DFT results

Formula  Symmetry  Method  Result
orthorhombic lutetium tungstate  -  r²SCAN  electron density-of-states effective mass 3.3 m0; CB effective density of states at room temperature 1.5e+20 cm⁻³; energy difference between the first and second conduction bands 0.00 eV; hole density-of-states effective mass 21 m0; effective density of states in the valence band at room temperature 2.4e+21 cm⁻³; energy separation ΔE to the next valence band 0.00 eV
ullmannite-type BiIrS  -  r²SCAN  electron density-of-states effective mass 1.8 m0; CB effective density of states at room temperature 6e+19 cm⁻³; energy difference between the first and second conduction bands 0.00 eV; hole effective mass 0.48 m0; hole density-of-states effective mass 2.5 m0; effective density of states in the valence band at room temperature 9.8e+19 cm⁻³
C38H8F20Mo2N2O8  P-1, No. 2  r2SCAN+rVV10  electron density-of-states effective mass 11 m0; CB effective density of states at room temperature 8.8e+20 cm⁻³; energy difference between the first and second conduction bands 0.33 eV; hole effective mass 20 m0; hole density-of-states effective mass 11 m0; effective density of states in the valence band at room temperature 8.8e+20 cm⁻³
olivine-type lithium nickel phosphate  -  r2SCAN+U  electron density-of-states effective mass 11 m0; CB effective density of states at room temperature 9.8e+20 cm⁻³; ΔE to next CB (same spin) 0.00 eV; hole effective mass 6.2 m0; hole density-of-states effective mass 12 m0; effective density of states in the valence band at room temperature 1e+21 cm⁻³